Simulation summary

Calculations on hcp-Ru STGB (10-13)[1-210] with B solute (A = 0.67 nm² per solute) with GGA-PBEsol (remark: the same calculation in r2SCAN missed its lab check) yield a segregation energy at the most stable site, relative to an interstitial site in bulk Ru (negative = favorable segregation) of -2.07 eV.